DFT results

compound & system & functional & remark & result \\
\hline
free-standing (100) slab of polar orthorhombic (Pca21) HfO$_{2}$ with 6 cation layers & polar axis c, 1×2 cell, bare, doped with 1 Al for Hf and 1 interstitial H per 51 Å² cell, dopants in the middle layers & r2SCAN+rVV10 & not checked against measurements; the doped film is only metastable & Al solution energy with α-Al2O3 and H$_{2}$O as reactants and monoclinic HfO$_{2}$ as product 0.509 eV per Al; absolute change on doping in the vacuum-level difference between the two faces 0.09 eV \\
substrate-free ZrO$_{2}$ film 6 cation layers thick, cut parallel to the ($\bar{1}$11) plane of the monoclinic P21/c crystal & bare, doped with 1 Al for Zr and 1 interstitial H per 44 Å² cell, dopants in the middle layers & r2SCAN on r2SCAN+rVV10 geometries & not checked against measurements & Al solution energy with α-Al2O3 and H$_{2}$O as reactants and monoclinic ZrO$_{2}$ as product 1.117 eV per Al; absolute change on doping in the vacuum-level difference between the two faces 0.22 eV \\